Q: What does r2SCAN+rVV10 give for orthorhombic MgSb (magnesium antimonide) [Pbca]?
A: The Vzz at the Mg nucleus is -1.18 ×10²¹ V/m², the Mg quadrupolar asymmetry parameter ηQ is 0.89, the magnitude of the Mg quadrupole coupling constant is 5.69 MHz, the highest ν_NQR(Mg) is 1.53 MHz, the Vzz at the Sb nucleus is 35.2 ×10²¹ V/m² and the Sb quadrupolar asymmetry parameter ηQ is 0.11.

Task: estimate the DFT-r2SCAN result for monoclinic Y-Pt-In compound Y3Pt4In2 [C2/m].
Answer: Vzz at the In nucleus 19.3 ×10²¹ V/m², In quadrupolar asymmetry parameter ηQ 0.08, magnitude of the In quadrupole coupling constant 360 MHz and highest ν_NQR(In) 59.9 MHz

Q: What does DFT-r2SCAN give for monoclinic BaWN3 (barium tungsten nitride) [P21/c]?
A: The Vzz at the Ba nucleus is -4.68 ×10²¹ V/m², the Ba quadrupolar asymmetry parameter ηQ is 0.79, the magnitude of the Ba quadrupole coupling constant is 26.7 MHz, the highest ν_NQR(Ba) is 14.7 MHz, the Vzz at the W nucleus is 28.1 ×10²¹ V/m² and the W quadrupolar asymmetry parameter ηQ is 0.73.

Task: estimate the DFT-r2SCAN result for rhombohedral Zr-V-Mo compound Zr2VMo3 [R-3m].
Answer: Vzz at the Zr nucleus -0.13 ×10²¹ V/m², Zr quadrupolar asymmetry parameter ηQ 0.00, magnitude of the Zr quadrupole coupling constant 0.553 MHz, highest ν_NQR(Zr) 0.166 MHz, Vzz at the V nucleus -1.71 ×10²¹ V/m² and V quadrupolar asymmetry parameter ηQ 0.00

Task: estimate the DFT-r2SCAN result for tetragonal Ti-Mn-Ru compound Ti4MnRu3 [P4/mmm].
Answer: Vzz at the Mn nucleus -0.57 ×10²¹ V/m², Mn quadrupolar asymmetry parameter ηQ 0.00, magnitude of the Mn quadrupole coupling constant 4.55 MHz and highest ν_NQR(Mn) 1.37 MHz

Task: estimate the DFT-r2SCAN result for rhombohedral Ca4Th3UN8 (calcium thorium uranium nitride) [R-3m].
Answer: Vzz at the Th nucleus 36.9 ×10²¹ V/m², Th quadrupolar asymmetry parameter ηQ 0.29, magnitude of the Th quadrupole coupling constant 2775 MHz and highest ν_NQR(Th) 820 MHz

Q: What does DFT-r2SCAN give for tetragonal CaNi4P3 (calcium nickel phosphide) [P4/mmm]?
A: The Vzz at the Ca nucleus is -0.33 ×10²¹ V/m², the Ca quadrupolar asymmetry parameter ηQ is 0.00, the magnitude of the Ca quadrupole coupling constant is 0.325 MHz, the highest ν_NQR(Ca) is 0.070 MHz, the Vzz at the Ni nucleus is -2.58 ×10²¹ V/m² and the Ni quadrupolar asymmetry parameter ηQ is 0.83.

Task: estimate the DFT-r2SCAN result for hexagonal B6Ba2FNa3O12 [P63/m].
Answer: Vzz at the F nucleus 0.65 ×10²¹ V/m² and F quadrupolar asymmetry parameter ηQ 0.00

Q: What does DFT-r2SCAN give for Ag6Te2Se [C2/m]?
A: The Vzz at the Te nucleus is 7.71 ×10²¹ V/m², the Te quadrupolar asymmetry parameter ηQ is 0.56, the Vzz at the Se nucleus is 14.6 ×10²¹ V/m² and the Se quadrupolar asymmetry parameter ηQ is 0.12.

Q: What does DFT-r2SCAN give for CaIr2O6 [Pnma]?
A: The Vzz at the Ca nucleus is 0.96 ×10²¹ V/m², the Ca quadrupolar asymmetry parameter ηQ is 0.52, the magnitude of the Ca quadrupole coupling constant is 0.949 MHz and the highest ν_NQR(Ca) is 0.198 MHz.

Q: What does DFT-r2SCAN give for HfSiS [P4/nmm]?
A: The Vzz at the S nucleus is -1.97 ×10²¹ V/m², the S quadrupolar asymmetry parameter ηQ is 0.00, the magnitude of the S quadrupole coupling constant is 3.31 MHz and the highest ν_NQR(S) is 1.65 MHz.

Q: What does DFT-r2SCAN give for tetragonal Ba2Pd4ZnAs3 (barium palladium zinc arsenide) [P-4m2]?
A: The Vzz at the Ba nucleus is 2.18 ×10²¹ V/m², the Ba quadrupolar asymmetry parameter ηQ is 0.27, the magnitude of the Ba quadrupole coupling constant is 12.4 MHz, the highest ν_NQR(Ba) is 6.28 MHz, the Vzz at the Zn nucleus is 3.87 ×10²¹ V/m² and the Zn quadrupolar asymmetry parameter ηQ is 0.00.

Task: estimate the r2SCAN+U result for tetragonal Ba2FeInO6 (barium iron indium oxide) [P4/mmm].
Answer: Vzz at the In nucleus 17.1 ×10²¹ V/m², In quadrupolar asymmetry parameter ηQ 0.00, magnitude of the In quadrupole coupling constant 319 MHz and highest ν_NQR(In) 53.2 MHz

Task: estimate the r2SCAN+rVV10 result for rhombohedral As3CTe3Y8 [R-3m].
Answer: Vzz at the C nucleus 0.10 ×10²¹ V/m², C quadrupolar asymmetry parameter ηQ 0.00, Vzz at the As nucleus -2.11 ×10²¹ V/m², As quadrupolar asymmetry parameter ηQ 0.77, magnitude of the As quadrupole coupling constant 15.8 MHz and highest ν_NQR(As) 8.67 MHz

Task: estimate the r2SCAN+rVV10 result for monoclinic Rb3LaCe2Te6 (rubidium lanthanum cerium telluride) [C2/m].
Answer: Vzz at the La nucleus 2.20 ×10²¹ V/m², La quadrupolar asymmetry parameter ηQ 0.01, magnitude of the La quadrupole coupling constant 10.9 MHz and highest ν_NQR(La) 2.35 MHz

Task: estimate the DFT-r2SCAN result for trigonal Zr-V-W compound ZrV8W3 [P3m1].
Answer: Vzz at the Zr nucleus 2.43 ×10²¹ V/m², Zr quadrupolar asymmetry parameter ηQ 0.00, magnitude of the Zr quadrupole coupling constant 10.3 MHz and highest ν_NQR(Zr) 3.10 MHz